First-principles data

Al6As4BiSb in C222 by LAK -> mean electron mass 0.34 electron masses
HfNiGeSi in No. 11 by LDA (remark: doubtful: it includes the strain energy of another functional's geometry) -> energy of formation -0.44 eV per atom
ordered PbS0.5Se0.5(11-20) surface in No. 166, 6.5 Å thick film by PET-OMAD-S (machine-learned potential) -> surface energy 0.63 J/m²
Ta2NbN3 (tantalum niobium nitride), (10-10)-oriented slab, film thickness ~9 Å, plane indexed on the ordered lattice by GGA-PBEsol -> work function 4.70 eV
TaNbRu2 in P4/mmm, (110) surface, 8.5 Å film by GGA-PBE -> work function 4.26 eV
SnGe2S3(11-20) surface in No. 156, 3.8 Å thick film by LDA (remark: doubtful: it includes the strain energy of another functional's geometry) -> surface energy 0.32 J/m²
NbO2 (niobium oxide) in No. 194, 2D form, 2-layer slab by LDA -> cleavage energy 0.12 J/m²
ordered Hf0.5Ti0.5O2 in No. 12 by GGA-PBEsol -> mean distance from Hf to its 6 nearest neighbours 2.048 Å
ordered Sr0.5Ca0.5H2, (010)-oriented slab, slab thickness of about 14 Å, indexed in the ordered cell, H atoms nearest the surface replaced with Cl by LDA -> electron affinity 2.78 eV
β1-NiZn(110) surface in No. 123, 5.7 Å thick film by GGA-PBEsol -> mean distance to the nearest neighbour 2.436 Å, distance between the film's outermost nuclei 3.921 Å, shortest distance between two atoms 2.384 Å
Sc3Al2InN6 (scandium aluminum indium nitride) in No. 8 by vdW-DF2 -> energy of mixing from ScInN2 and ScAlN2 in the C2/m structure 30.29 meV/atom
ordered Zr0.25Ti0.75Si0.75Ge0.25 in No. 6 by GGA-PBEsol -> density of states within about 0.4 eV of the Fermi level 0.392 states/eV per atom
Sc3AlN4 in P-43m by GGA-PBE -> highest zone-centre vibration of the computed cell 615.4 cm⁻¹, energy of mixing from AlN and ScN in the F-43m structure 74.37 meV/atom
KSn2AsBr2 in No. 187 by GGA-PBEsol -> volume 30.1 Å³ per atom
MgZn3O4 in P3m1, Se substituting for O (site 4 of 4), 1 in 16 by GGA-PBEsol -> substitution energy 3.19 eV
Sb2Se2Te in R3m, sheet, 3 layers by PBE+D3(BJ) -> mean distance to the nearest neighbour 2.911 Å, height between the outermost atoms 26.10 Å, mean spacing of the layers 9.571 Å
RuTe2 (ruthenium telluride) in No. 205, neutral Te vacancy (V_Te), 24-atom host supercell by GGA-PBEsol -> density of states within about 0.4 eV of the Fermi level 0.386 states/eV per atom
BaPbZr2O6 (barium lead zirconium oxide) in No. 25 by SevenNet-0 (machine-learned potential) -> bulk modulus 128 GPa
alpha-Bi(11-20) surface, 6.8 Å thick film by GGA-PBEsol -> electron affinity 4.33 eV
CdAl2SnSb4 (cadmium aluminum tin antimonide) in No. 8 by GGA-PBEsol -> volume 31.7 Å³ per atom
Cu-Al compound CuAl3 in No. 164, (10-10) face, 9.6 Å thick film by PBE+D3(BJ) -> density of states within about 0.2 eV of the Fermi level 0.315 states/eV per atom
ordered Cs2Te2.5Se0.5 in No. 8 by PW91 -> mean electron mass 0.44 electron masses
ordered Hf0.5Zr0.5C in No. 166 by GGA-PBEsol -> lattice constant a 3.281 Å, lattice constant c 16.07 Å, density 9.766 g/cm³, mean distance to the nearest neighbour 2.314 Å, shortest distance between two atoms 2.309 Å
NaH (sodium hydride) in No. 225, (110) face, 6.8 Å thick film by PBE0@PBE -> ionization potential 5.37 eV